Simulation summary

Compound; Space group; Case; Theory; Energy difference ΔE with respect to the C2/m arrangement having 65% dissimilar-atom pairs [meV/atom]
WSeTe; C2/m, #12; C2/m order with 55% unlike pairs; r2SCAN+D3(BJ); -1.924
WSeS; C2/m, #12; C2/m order with 55% unlike pairs; rev-vdW-DF2; 1.597